Li2NbO2 (C2/m) by rSCAN (remark: doubtful: it includes the strain energy of another functional's geometry) -> heat of formation -1.90 eV per atom
CoNiC2 (Amm2) by PBE -> heat of formation 0.59 eV per atom
Mn6ZnInC2 (P4/mmm) by PBE (remark: doubtful: it includes the strain energy of another functional's geometry) -> heat of formation 0.01 eV per atom
Mn2Sb (P-62m) by optB86b-vdW (remark: doubtful: it includes the strain energy of another functional's geometry) -> heat of formation 0.25 eV per atom; vs experiment: Mn2Sb (P4/nmm): formation enthalpy = -7.8 kcal/mol (298 K)
Hg2ZnS2Se (#156) by PET-OMAD-S (machine-learned potential) -> heat of formation -0.34 eV per atom
B2NAs (#187) by r²SCAN (remark: doubtful: it includes the strain energy of another functional's geometry) -> heat of formation 0.67 eV per atom
WVN2 (Pmm2) by PBEsol -> heat of formation -0.91 eV per atom
Mn2PtNi5 (#123) by rSCAN (remark: doubtful: it includes the strain energy of another functional's geometry) -> heat of formation -0.28 eV per atom
ordered Ga0.5Al0.5As (#156) by r²SCAN -> heat of formation -0.54 eV per atom
CdGa4As4S (#160) by PBEsol -> heat of formation -0.37 eV per atom
TiMoSe4 (#187) by PBE+D3(BJ) -> heat of formation -0.82 eV per atom
Ga5PAs2Sb2 (#44) by PBE -> heat of formation -0.26 eV per atom
CuGe2SnO5 (#156) by SevenNet-0 (machine-learned potential) (remark: doubtful: it includes the strain energy of another functional's geometry) -> heat of formation -0.99 eV per atom
21R-ZnS (#160), R3m (form 1) before relaxation by r2SCAN+rVV10 (remark: doubtful: it includes the strain energy of another functional's geometry) -> heat of formation -1.01 eV per atom; vs experiment: ZnS (zinc blende, F-43m): formation enthalpy = -49.2 kcal/mol (298 K)
CdMn2O4 (#88) by PBEsol (remark: not the ground state) -> heat of formation -1.52 eV per atom
Sr2PH (#156) by PET-OMat-S (machine-learned potential) -> heat of formation -0.81 eV per atom
PbCd2S3 (Imm2) by PBEsol -> heat of formation -0.51 eV per atom
CdZnAl4O8 (Cm) by r2SCAN+D3(BJ) (remark: doubtful: it includes the strain energy of another functional's geometry) -> heat of formation -2.70 eV per atom
ScCdGe (#186) by r²SCAN -> heat of formation -0.36 eV per atom
WGeSiO6 (P2) by PBE -> heat of formation -2.00 eV per atom
MnFe5Sn2Ge2 (#8) by revTPSS (remark: doubtful: it includes the strain energy of another functional's geometry) -> heat of formation -0.11 eV per atom
Ti2CN (#8) by PET-OMat-S (machine-learned potential) -> heat of formation -1.37 eV per atom
HfVO4 (#115) by revTPSS (remark: doubtful: it includes the strain energy of another functional's geometry) -> heat of formation -2.76 eV per atom
BaCaZr2O6 (#44) by PBEsol (remark: doubtful: it includes the strain energy of another functional's geometry) -> heat of formation -3.48 eV per atom
InLiO (#123) by PBE+D3 -> heat of formation -1.20 eV per atom
zinc blende Sn0.5Ge0.5 by PET-OMAD-S (machine-learned potential) -> heat of formation 0.03 eV per atom
ZrAuSiAs (#129) by LDA (remark: doubtful: it includes the strain energy of another functional's geometry) -> heat of formation -0.56 eV per atom
ordered W0.5Mo0.5Se2 (#164) by LDA (remark: doubtful: it includes the strain energy of another functional's geometry) -> heat of formation -0.61 eV per atom
FeS (#129) by MACE-MPA-0 (machine-learned potential) (remark: doubtful: it includes the strain energy of another functional's geometry) -> heat of formation -0.50 eV per atom; vs experiment: FeS (α, P-62c): formation enthalpy = -100 kJ/mol (298 K)
Ti2C (Fd-3m) by RPBE (remark: doubtful: it includes the strain energy of another functional's geometry) -> heat of formation -0.67 eV per atom
Pt5InAs (#123) by PBE -> heat of formation -0.33 eV per atom
ordered PtGe0.375Si0.625 (#6) by PBE -> heat of formation -0.59 eV per atom